When CrB-type SiZr is calculated with vdW-DF2 (remark: doubtful), the average electron speed at the Fermi level is 4.452 10⁵ m/s.
We ran BLYP on AuInSc2 [P4/mmm] (remark: doubtful) and found that its average electron speed at the Fermi level is 3.088 10⁵ m/s.
When LaSc [P4/nmm] is calculated with HSE06 (remark: doubtful), the average electron speed at the Fermi level is 2.425 10⁵ m/s.
We ran HSE06 on AgGa2Ge [P4/mmm] (remark: doubtful) and found that its average electron speed at the Fermi level is 10.42 10⁵ m/s.
We ran r2SCAN on 1T-PdSe2 [P-3m1] (remark: doubtful) and found that its average electron speed at the Fermi level is 4.972 10⁵ m/s.
When α-CTa2 is calculated with PBEsol (remark: doubtful), the average electron speed at the Fermi level is 4.086 10⁵ m/s.
We ran r2SCAN+D3(BJ)+SOC on Au3Ge [Pm-3m] (remark: doubtful) and found that its average electron speed at the Fermi level is 8.673 10⁵ m/s.
When CuGaNi2 [P4/mmm] (+6.75% [110]/[001] shear strain) is calculated with OFR2 (remark: doubtful), the average electron speed at the Fermi level is 3.767 10⁵ m/s.
We ran MS-B86bl on AgCaSr2 [P4mm] (remark: doubtful) and found that its average electron speed at the Fermi level is 3.295 10⁵ m/s.
When CdSnSe2 [P4/mmm] is calculated with WC (remark: doubtful), the average electron speed at the Fermi level is 7.308 10⁵ m/s.
We ran MS-B86bl on TiPd [P4/nmm] (remark: doubtful) and found that its average electron speed at the Fermi level is 2.287 10⁵ m/s.
We ran r2SCAN on CoGaLa2 [R3m] and found that its average electron speed at the Fermi level is 2.083 10⁵ m/s.
We ran PBEsol on CoNb2Ti [Imm2] (lattice fixed to that of TiMo2Co) and found that its average electron speed at the Fermi level is 2.527 10⁵ m/s.
We ran r2SCAN on AlTa [Cmcm] (remark: doubtful) and found that its average electron speed at the Fermi level is 5.184 10⁵ m/s.
When CuInSn2 [P4/mmm] (lattice fixed to that of Ag2CuIn) is calculated with LDA (remark: doubtful), the average electron speed at the Fermi level is 11.26 10⁵ m/s.
We ran SCAN+rVV10 on MoNbTa2 [F-43m] (lattice fixed to that of NbW2Mo) (remark: doubtful) and found that its average electron speed at the Fermi level is 6.534 10⁵ m/s.
When Al3Ni [Pmmm] is calculated with PBEsol (remark: doubtful), the average electron speed at the Fermi level is 7.475 10⁵ m/s.
When AgInTiZr [P4mm] (lattice fixed to that of ZrTiCuIn) is calculated with LDA (remark: doubtful), the average electron speed at the Fermi level is 3.242 10⁵ m/s.
We ran optB86b-vdW on InSn [P6_3/mmc] (remark: doubtful) and found that its average electron speed at the Fermi level is 10.05 10⁵ m/s.
When Pt3Ru [P4/mmm] is calculated with N12-SX (remark: doubtful), the average electron speed at the Fermi level is 6.466 10⁵ m/s.
When AgCuInPd [P4mm] (lattice fixed to that of PdAuAgCu) is calculated with MS-PBEl (remark: doubtful), the average electron speed at the Fermi level is 7.148 10⁵ m/s.
We ran AM05 on AlLa3 [Pm-3m] (remark: doubtful) and found that its average electron speed at the Fermi level is 3.080 10⁵ m/s.
We ran OFR2 on delafossite CoO2Pt ((10-10) biaxial strain, ε = +3%) and found that its average electron speed at the Fermi level is 4.455 10⁵ m/s, its ΔE vs. the undeformed cell is 29.07 meV/atom and its direction-averaged in-plane stress σip (positive for tension) is 14.71 GPa.
We ran LDA on Ca3Mg [P-6m2] (remark: doubtful) and found that its average electron speed at the Fermi level is 2.504 10⁵ m/s.